- α-cristobalite SiO<sub>2</sub>(101) with a single-silanol density of 4.9 nm⁻², band of the O-H stretch of weakly hydrogen-bonded OH bonded to Si (the higher in wavenumber of 2 such; 2 modes per cell) at the reacting site before the step Mo(CO)6 → Mo(CO)5* + CO, A<sub>cell</sub> = 1.6 nm²: r²SCAN+rVV10 (remark: such values missed their lab check in r2SCAN+rVV10) mean harmonic wavenumber weighted by IR intensity 3773 cm-1, harmonic frequency with H replaced by D 2748 cm-1
- hexagonal GaN, Be<sub>Ga</sub> center, charge -1, C3v symmetry, local vibrational mode: the highest of 2, 2-fold degenerate, in a phonon gap: HSE06 at r²SCAN's lattice (remark: its lab check passed, but had no case like this) wave number within the harmonic approximation 478 cm-1
- β-Si<sub>3</sub>N<sub>4</sub>(0001) functionalized with NH<sub>2</sub> at 6.0/nm² and NH at 6.0/nm², band of the wag of NH2 bonded to Hf and Si (mixed with the skeletal bend at Si bonded to four N; the lower in wavenumber of 2 such; one mode per cell) at the reacting site after the step N-HfCl(NH2)2* + NH3 → N-Hf(NH2)3* + HCl (earlier: HfCl4 binds at N-H and loses Cl as HCl, then NH3 replaces the grafted group's Cl with NH2, releasing HCl (twice)), A<sub>cell</sub> = 1.5 nm²: rev-vdW-DF2 (remark: such values missed their lab check in r2SCAN+rVV10; the product may have lower forms; less sure, as it couples to atoms that were held) wave number (harmonic) 754 cm-1
- Ru(0001) with no preadsorbed species, band of the symmetric Ru-Si stretch of Si bonded to three Ru (one mode per cell) at the reacting site after the step SiH2* → SiH* + H* (earlier: SiH4 dissociates at its bond to H, then the fragment gives H to the face), A<sub>cell</sub> = 1.0 nm²: PBEsol (remark: such values missed their lab check in r2SCAN+rVV10; one H had left the Si atom beforehand, which the equation doesn't show; the product may have lower forms) wave number (harmonic) 376 cm-1
- Si(100)-(2×1), with one OH and one H on each dimer, and every OH on the same side of the row, band of the bend of OH bonded to Si (one mode per cell) at the reacting site after the step O-H* + Hf(NEtMe)4 → O-Hf(NEtMe)3* + HNEtMe, 1.2 nm² cell: rev-vdW-DF2 (remark: the product may have lower forms) wave number (harmonic) 1059 cm-1
- Al(111) with no preadsorbed species, gain peak (mostly the C-H stretch of CH3 bonded to N; the lower in wavenumber of 2 such) in the infrared difference spectrum (after less before, reacting groups only, field normal to the surface, 20 cm-1 line width) of the step SiMe3(NMe2) → SiMe3* + NMe2*, A<sub>cell</sub> = 1.1 nm²: r²SCAN+rVV10 (remark: such values missed their lab check in r2SCAN+rVV10; the product may have lower forms) wave number (harmonic) 2907 cm-1
- amorphous InGaZnO4 with 6.9 OH per nm², band of the antisymmetric Zn-O stretch of O bonded to Al and two Zn (one mode per cell) at the reacting site after the step O-AlCl2* + H2O → O-AlCl(OH)* + HCl (earlier: AlCl3 monomer binds at O-H and loses Cl as HCl), 1.2 nm² cell: rev-vdW-DF2 (remark: such values missed their lab check in r2SCAN+rVV10; one small patch, and a learned potential made the glass; the product may have lower forms) wave number (harmonic) 459 cm-1
- ZnTe (F-43m, no. 216), Al<sub>Zn</sub>–Al<sub>Zn</sub> complex, charge 0, Cs symmetry, local vibrational mode: the highest of 5, shared by the defect's Al and Al: r2SCAN wave number within the harmonic approximation 389 cm-1, vibrational wavenumber in the harmonic approximation using a cell with 64 sites and a single k point 389 cm-1
- Ir(111) with no preadsorbed species, band of the antisymmetric C-H stretch of CH2 bonded to C and Ir (one mode per cell) at the reacting site after the step Ru(EtCp)2 → C14H17Ru* + H* (Ru(EtCp)2 dissociates at a C-H bond of an ethyl's CH3), A<sub>cell</sub> = 1.0 nm²: r²SCAN+rVV10 (remark: such values missed their lab check in r2SCAN+rVV10; the product may have lower forms) wave number (harmonic) 3029 cm-1, anharmonic frequency (Morse estimate) 2888 cm-1, harmonic frequency with H replaced by D 2245 cm-1
- CuAu-I ordered InGaAs2 (P-4m2), C on As's site next to C on As's site, In and Ga in alternate (001) planes (the real alloy is mostly random), charge +2, C1 symmetry, local vibrational mode: the 3rd highest of 4 found about its light atoms: RPBE at r²SCAN's lattice vibrational wavenumber in the harmonic approximation using a cell with 64 sites and a single k point 298 cm-1
- wurtzite AlN, Sc<sub>Al</sub>–B<sub>Al</sub> complex, charge 0, C1 symmetry, local vibrational mode: the highest of 2, mainly a stretch of N-B, in a phonon gap: RPBE at r²SCAN's lattice (remark: its lab check passed, but had no case like this) wave number within the harmonic approximation 621 cm-1
- amorphous HfO<sub>2</sub> with 6.7 OH/nm², gain peak (mostly the O-H stretch of weakly hydrogen-bonded OH bonded to two Hf; the higher in wavenumber of 2 such) in the infrared difference spectrum (after less before, reacting groups only, field normal to the surface, 20 cm-1 line width) of the step O-H* + HfCl4 → O-HfCl3* + HCl, A<sub>cell</sub> = 1.2 nm²: r²SCAN+rVV10 (remark: such values missed their lab check in r2SCAN+rVV10; one small patch, and a learned potential made the glass; the product may have lower forms) wave number (harmonic) 3747 cm-1